DFT results

formula  system  theory  remark  Br binding energy Eb (free-atom reference, positive if bound, EF at In0.5Ga0.5As midgap) [eV]  binding energy relative to an isolated Br atom with the Fermi level at the conduction band minimum of In0.5Ga0.5As (positive = bound) [eV]
As dangling bond backed by one each of As, Ga and In, with an Br atom added, near the interface of Al2O3 on As-terminated In0.5Ga0.5As(001)  interface 1 (Al2O3 on the upper As-terminated In0.5Ga0.5As(001) face), 0.9 Å into the In0.5Ga0.5As  HSE06  one site in one model; the site was built around H, so may be tight; a lower structure may be missing; the passivant also bonds to other atoms; not checked against measurements  1.91  1.65